DFT results

Ti3Ir3Ge2Si (space group P-62m) by PET-OMat-S (machine-learned potential) → polycrystalline shear modulus in the Voigt-Reuss-Hill approximation 80.45 GPa, Hill-averaged Young's modulus 212.2 GPa, c11 327.4 GPa, c12 141.5 GPa, c13 143.5 GPa, c33 257.3 GPa
Mg2ZrSnO6 (space group R3) by rigid-ion Morse (force field) → polycrystalline shear modulus in the Voigt-Reuss-Hill approximation 97.62 GPa, Hill-averaged Young's modulus 248.8 GPa, c11 306.1 GPa, c12 115.2 GPa, c13 129.0 GPa, c33 294.7 GPa
Fe3Pd4Si (space group I4/mmm) by PET-OMat-S (machine-learned potential) (remark: not the ground state) → polycrystalline shear modulus in the Voigt-Reuss-Hill approximation 49.37 GPa, Hill-averaged Young's modulus 132.5 GPa, maximum zone-centre vibrational frequency of the computational cell 265.0 1/cm, ν_VRH 0.342, polycrystalline longitudinal elastic wave velocity v_l 4.691 km s⁻¹, transverse sound velocity v_t of the polycrystalline aggregate 2.299 km s⁻¹
CuGePS (space group R3m) by PET-OMAD-S (machine-learned potential) → polycrystalline shear modulus in the Voigt-Reuss-Hill approximation 36.62 GPa, Hill-averaged Young's modulus 96.03 GPa, c11 133.4 GPa, c12 58.79 GPa, c13 52.53 GPa, c33 170.3 GPa